Simulation summary

[GGA-PBEsol] B2 FeRh (space group Pm-3m), (110) surface, 8.4 Å film: spin polarisation in the vicinity of the Fermi level = -52.33 %, largest local spin magnetic moment μ_spin = 3.175 μ_B
[GGA-PBEsol] rutile VO2 (space group P42/mnm), (100) surface, 11.3 Å film (remark: doubtful): spin polarisation in the vicinity of the Fermi level = 80.80 %
[PW91] Heusler SnCo2Ti (space group Fm-3m) (remark: doubtful: the average over energy may be far from the value at the Fermi level itself, and can even change the other way): spin polarisation in the vicinity of the Fermi level = 21.16 %
[GGA-PBE] Sr2RuFeO6 (space group Fm-3m), N substituting for O, 16.7% N (remark: not the ground state): spin polarisation in the vicinity of the Fermi level = -13.45 %, largest local spin magnetic moment μ_spin = 2.519 μ_B
[GGA-PBE] CoFe (space group P-6m2), (11-20) surface, 5.0 Å film (remark: not the ground state; doubtful): spin polarisation in the vicinity of the Fermi level = -81.90 %
[GGA-PBEsol] L10 NiCo, (110) surface plane, film 6.9 angstroms in thickness (remark: doubtful): spin polarisation in the vicinity of the Fermi level = -74.21 %
[GGA-PBE] alpha-Fe, (001) surface plane, film 9.9 angstroms in thickness: spin polarisation in the vicinity of the Fermi level = -24.43 %, largest local spin magnetic moment μ_spin = 2.972 μ_B
[GGA-PBEsol] Ag3Ti (space group Pm-3m), Hf_Ti, 25% Hf substitution: spin polarisation in the vicinity of the Fermi level = 36.77 %, largest local spin magnetic moment μ_spin = 1.300 μ_B
[GGA-PBE] awaruite (Ni3Fe), (111) surface plane, film 8.1 angstroms in thickness (remark: doubtful): spin polarisation in the vicinity of the Fermi level = -66.07 %
[WC] Ni (space group Fm-3m), (001) surface plane, film 5.3 angstroms in thickness: spin polarisation in the vicinity of the Fermi level = -79.47 %, largest local spin magnetic moment μ_spin = 0.778 μ_B
[GGA-PBEsol] PtCo, slab model of the (110) surface, ~11 Å thick (remark: doubtful): spin polarisation in the vicinity of the Fermi level = -72.67 %
[GGA-PBEsol] CuCdO2 (space group P3m1), Fe_Cu (site 2 of 2), 25% Fe substitution (remark: doubtful): spin polarisation in the vicinity of the Fermi level = -24.50 %, net spin magnetisation per cell = 5.776 μ_B